Calculated properties

With BEEF-vdW, we obtain for GeSbSe₃ (R-3, No. 148) (+1% uniaxial deformation along [1-100]) a calculated band gap of 0.39 eV. With PBEsol, we obtain for SnNbGe2 (Pmc21) a density of states within about 0.2 eV of the Fermi level of 0.274 states/eV per atom, a shear modulus (Hill average) of 49.33 GPa, a Young's modulus (Hill average) of 128.7 GPa, a Poisson's ratio (Hill average) of 0.304, a longitudinal speed of sound in a polycrystal of 4.760 km/s and a transverse speed of sound in a polycrystal of 2.525 km/s. Calculations on ordered Cd₀.₂Hg₀.₈Se₀.₆Te₀.₄ (Cm, No. 8) with PBEsol yield an energy of formation of -0.23 eV per atom. With HSE12s, we obtain for Ti₂Co₂Cu (Immm, No. 71) (in the Ti₂Co₂Al lattice) a density of states within about 0.2 eV of the Fermi level of 0.455 states/eV per atom. Calculations on Ta₂NbWCu₂ (Cmmm, No. 65) with HSE06 yield a volume of 15.7 Å³ per atom. With r2SCAN, we obtain for GaB2As3 (P3m1) a volume of 16.5 Å³ per atom. Calculations on LaAgMg4In (P4/mmm) with r2SCAN yield a volume of 24.9 Å³ per atom. Calculations on TiAg₂Au (I4/mmm, No. 139) with HSEsol yield a calculated band gap of 0.00 eV. With r2SCAN, we obtain for Ti2TaSi3 (Pmmm) an energy of formation of -0.38 eV per atom. With PBEsol, we obtain for CdZn6Se7 (R3m) a volume of 23.1 Å³ per atom. With SevenNet-0 (machine-learned potential), we obtain for LiHf₄InC₂ (P-6m2, No. 187) an elastic constant C44 of 20.45 GPa, a Poisson's ratio (Hill average) of 0.335, a longitudinal speed of sound in a polycrystal of 3.824 km/s, a transverse speed of sound in a polycrystal of 1.906 km/s and an elastic Debye temperature of 241.6 K. Calculations on Ba2N2Br (C2/c) with r2SCAN yield a shortest distance from Br to its first shell of neighbours of 3.411 Å and a longest distance from Br to its first shell of neighbours of 3.455 Å.